Simulation summary

Q: What does DFT-HSE06 give for monoclinic F3 H2 N1 Zn2 [P2_1/m]?
A: The theoretical band gap is 4.82 eV.

Q: What does r2SCAN+D4 give for tetragonal As1 Ge1 Si4 [I4_1/a]?
A: The bulk modulus is 79 GPa.

Task: estimate the the study of a defect in DD-RSH-CAM (on r2SCAN+rVV10's structures) result for a hydrogen interstitial defect (H_i) in orthorhombic MgGeO3 (magnesium metagermanate) [Pnma].
Answer: interstitial hydrogen's donor level below the conduction-band bottom, by DD-RSH-CAM 0.89 eV, defect's acceptor level by DD-RSH-CAM, above the valence-band top 5.81 eV and defect's deepest level by DD-RSH-CAM, from the nearer band edge 0.89 eV

Q: What does DFT-r2SCAN give for a neutral Ag vacancy in RbAgCuVTe4 [Ama2]?
A: The change of the net moment by a vacancy is 0.00 μB.

Task: estimate the DFT-r2SCAN result for a (151)-oriented monoclinic Ca2 In3 Na3 O10 Sr2 surface [C2/m].
Answer: ionization potential 4.58 eV

Q: What does r2SCAN+rVV10 give for rhombohedral Br12 Mg7 [R-3]?
A: The volume is 26.2 Å³ per atom.

Q: What does RPBE give for a (01-14)-oriented trigonal Au1 La6 Te5 surface [P-3m1] (remark: on (01−14), next to Au and La)?
A: The energy of H2's fragments side by side in RPBE is -0.21 eV.

Task: estimate the DFT-HSE06 result for trigonal Ge1 Te4 Zn2 [P-3m1].
Answer: theoretical band gap 0.00 eV

Q: What does r2SCAN+rVV10 give for a (10-10) slab of trigonal RbClO4 (rubidium perchlorate) [P-3m1] (remark: about 1.0 eV less on a face of like energy; the crystal distorts in a learned potential)?
A: The semilocal ionisation energy is 7.80 eV and the semilocal electron affinity is 1.33 eV.

Q: What does r2SCAN+rVV10 give for tetragonal Cd1 Cs1 Li1 Se2 [I-4m2]?
A: The formation energy is -1.25 eV per atom.

Task: estimate the DFT-r2SCAN result for Ta4BC3 [Pm-3m].
Answer: net magnetic moment 0.00 μB per atom

Task: estimate the DFT-r2SCAN result for orthorhombic Al3 Sc2 W1 [Cmcm].
Answer: density 5.44 g/cm³, energy above competing phases 26 meV/atom, cohesive energy 4.87 eV/atom and states at Fermi level 0.48 per eV per atom